tetragonal cupric oxide (space group P42/mmc, No. 131) by optB86b-vdW → density of states within about 0.2 eV of the Fermi level 0.564 states/eV per atom, mean Fermi velocity 2.918 10⁵ m/s
hexagonal N2TiZr (space group P-6m2, No. 187), started as P-6m2 by WC (remark: doubtful) → mean Fermi velocity 4.172 10⁵ m/s
tetragonal As2CaCu2O8Sr2 (space group I4/mmm, No. 139) by RPBE → density of states within about 0.4 eV of the Fermi level 0.183 states/eV per atom
tetragonal BiSn (space group I-4m2, No. 119), +1.2% biaxial strain in the (100) plane by r²SCAN → density of states within about 0.2 eV of the Fermi level 0.538 states/eV per atom, mean Fermi velocity 10.92 10⁵ m/s, energy relative to the unstrained cell 2.148 meV/atom, mean in-plane stress, positive in tension 0.827 GPa
Ga3P2As (space group P3m1) by LDA → volume 20.4 Å³/atom
cubic europium telluride (space group Fm-3m, No. 225), +1% uniaxial strain along [111] by GGA-PBEsol → net magnetic moment 3.49 μB/atom
GeSe, sheet by optB86b-vdW → electron affinity 3.51 eV
wurtzite HgTe (space group P63mc) by GGA-PBEsol → lowest optical phonon at the zone centre (negative if imaginary) 18.28 cm⁻¹
tetragonal CaO7Sr2Zr2 (space group I4mm, No. 107), on the lattice of Sr2CaTi2O7 by GGA-PBE → hole mass (harmonic mean over directions) 1.325 m_e
trigonal Hf2SSe2Te (space group P3m1, No. 156), P3m1 order with 30% unlike pairs by GGA-PBEsol (remark: doubtful: it includes the strain energy of another functional's geometry) → formation energy -1.26 eV/atom
tetragonal As2BaNi2, at 1.5 GPa by PET-OMat-S (machine-learned potential) → volume 19.8 Å³/atom
orthorhombic H6LuNbZr2 (space group Amm2, No. 38), at 1.5 GPa by rVV10 → calculated band gap 0.00 eV
trigonal C5GeSi6 (space group P31m, No. 157), -1% biaxial strain in the (0001) plane by PET-OMat-S (machine-learned potential) → energy relative to the unstrained cell 3.487 meV/atom, mean in-plane stress, positive in tension -4.785 GPa
rhombohedral AlCr2NbTe6 (space group R3, No. 146) by LAK → density of states within about 0.2 eV of the Fermi level 0.265 states/eV per atom, spin polarisation near the Fermi level -75.89 %, largest spin moment on one atom 2.996 μB
trigonal CrN3TiZr (space group P3m1, No. 156) by MACE-MPA-0 (machine-learned potential) → formation energy -1.29 eV/atom
orthorhombic Ba2Cl3Cs2I3 (space group Pmmm, No. 47) by r²SCAN → calculated smallest direct gap 4.364 eV